Computed values

the aqueous conversion of [Cu(C4H2O4)(H2O)3] (square pyramidal, doublet, ligand bound by 2 carboxyl O) to [Cu(C4H2O4)(H2O)2] (square planar, doublet, ligand bound by 2 carboxyl O) (balanced by liquid water; ligand, in any protonation state: maleate) was studied in ωB97M-V/SMD//B3LYP-D4 with no outer waters (remark: not checked against measurements), where its standard Gibbs energy change at 25 °C equals 7.4 kJ/mol.